the gas-phase ion-pair formation e⁻ + InMe(CF3) → In(CF3)⁺ + CH3⁻ + e⁻ was studied in CCSD(T)//ωB97X-D3(BJ) (remark: not checked against measurements), where its thermochemical onset at 0 K equals 8.95 eV.